Computed values

## FeSeO4·H2O [C2/c]
r2SCAN+U results
number of 3d electrons per iron atom in filled states: 6.2
normalized first moment of the occupied Fe 3d projected density of states about the VBM: -3.12 eV
number of 1s electrons per hydrogen atom in filled states: 0.3
normalized first moment of the occupied H 1s projected density of states about the VBM: -8.83 eV
number of 4p electrons per selenium atom in filled states: 1.4
normalized first moment of the occupied Se 4p projected density of states about the VBM: -7.21 eV